Calculated properties

Si(100)-(2×1), with one Cl on each dimer atom, etch step Cl(g) → Cl (on its neighbour Si), with none of the surface's bonds parted (the first reaction of Cl• near the Si-Si back bond of (*Si)2(*SiCl)SiCl; doped with As; As in place of a subsurface Si, two bonds from the site), 1.18 nm² cell by r2SCAN+rVV10 (remark: the product is barely a minimum; without the halogen atom's spin-orbit coupling) → zero-point correction to ΔEr, infinitely separated reactants to product 0.02 eV